Simulation summary

amorphous SiO2 with 4.1 OH groups/nm², C atom (in a molecule with no bond to the surface; bonded to H and 2 O) of intact adsorbed HCOOH, coverage 0.69 × 10¹⁴ cm⁻²
functional: HSE06 ΔSCF on r²SCAN+rVV10 geometries
remark: its lab check passed, but had no case like this; one small patch, and a learned potential made the glass; the surface is metastable, as it has a lower form; less sure, as electrons probably drifted into a level that the hole pulls down
C 1s core ionization energy (relative to the vacuum level of the surface with no adsorbate, calibrated using one experimental peak): 295.80 eV

a-In–Ga–Zn–O with cation ratio In:Ga:Zn = 5:1:6, O atom (bonded to 1 In, 1 Ga and 2 Zn; 3.50 Å from the defect) at an O vacancy (charge +2; the missing O was bonded to 1 In and 3 Zn; nearest metals Zn at 2.0 Å, In at 2.3 Å, Zn at 2.4 Å, Zn at 2.5 Å and In at 3.6 Å)
functional: HSE06 on r²SCAN geometries
remark: such values missed their lab check; a learned potential made the glass
¹⁷O quadrupolar coupling constant C_Q: -3.63 MHz

Al3Sc in Pm-3m, free-standing 0.61 nm thick (100) film, 3 atomic layers, both faces Al-terminated, 300 K, current along [010], by projection on atomic spheres
functional: r2SCAN
layer-resolved ballistic conductance fraction (layer 1 from the top, Al plane): 21.6 %
proportion of the total ballistic conductance G_bal on the Al and Sc atoms of plane 2 from the top: 56.9 %

Σ3 (55-1)/(117) [1-10] asymmetric tilt grain boundary in gold, fcc phase
functional: PBEsol with spin–orbit coupling + Landauer transport
remark: the same calculation in r2SCAN missed its lab check
area-normalized resistance: 0.191 fΩ m²
⟨R⟩ for electrons impinging from the (55-1) grain: 15.3 %
⟨R⟩ for electrons impinging from the (117) grain: 13.6 %
G/A (Landauer): 0.7565 ×10¹⁵ S/m²

asymmetric 52.2° grain boundary (3 -4 0)/(2 -11 10) (Σ75) in fluorite CoSi2
functional: PBEsol + Landauer transport
remark: the same calculation in r2SCAN missed its lab check on pure metals' clean boundaries; a form of nearly equal energy has another resistance; may not be converged
area-normalized resistance: 2.19 fΩ m²
⟨R⟩ for electrons impinging from the (3 -4 0) grain: 63.8 %
⟨R⟩ for electrons impinging from the (2 -11 10) grain: 64.0 %
G/A (Landauer): 0.2916 ×10¹⁵ S/m²

H2O/Nb(110), clean surface, coverage 0.81 per nm², reacted: split into OH (on Nb) and H (on Nb), 1 O-H bond opened
functional: RPBE
remark: the same calculation in r2SCAN+rVV10 missed its lab check; other products may be lower
adsorption energy with surface reaction, referenced to the gas-phase molecule (exothermic negative): -2.34 eV

Tl5La3 in Cmcm, no. 63, r²SCAN geometry, b < a < c setting
functional: r²SCAN with spin–orbit coupling + Boltzmann transport with a constant relaxation time
remark: the same calculation in r2SCAN missed its lab check on Hall coefficients for a constant mean free path
ordinary Hall effect (OHE) coefficient in a weak a-axis magnetic field at 295 K (negative for electrons): -1.43 ×10⁻¹⁰ m³/C
ordinary low-field Hall coefficient RH for B ∥ b at 295 K (negative for electrons): -7.16 ×10⁻¹⁰ m³/C
weak-field ordinary Hall constant at 295 K for a c-axis field (positive if hole-like): 0.214 ×10⁻¹⁰ m³/C
ordinary Hall coefficient R0 in the weak-field limit at 295 K, averaged over directions (negative for electron-like carriers): -2.79 ×10⁻¹⁰ m³/C

the aqueous cleavage of the Si-O bond of Si(OSiH3)2(NH2)-OSiH3 (a cluster model of silicon oxynitride) by HF with H3O⁺, 3 further explicit waters, etchant at 1 mol/L, its parts already together, associative path
functional: ωB97M-V/C-PCM//B3LYP-D4
remark: this method missed its lab check
ΔG(separated reactants → reactant complex) at 25 °C: -13.1 kJ mol⁻¹
G(TS1) − ΣG(isolated reactants) at 25 °C (Si–F bond formation and 2 H transfers): -0.6 kJ mol⁻¹
free-energy difference at 25 °C (first intermediate, an adduct, minus separated reactants): -35.8 kJ mol⁻¹
ΔG‡(TS2) with respect to the separated reactants for Si–O bond formation at 25 °C: -0.8 kJ mol⁻¹
Gibbs free energy change from the separated reactants to the second intermediate, an adduct, at 25 °C: -12.5 kJ mol⁻¹
G(INT3, adduct) − G(separated reactants) at 25 °C: -31.2 kJ mol⁻¹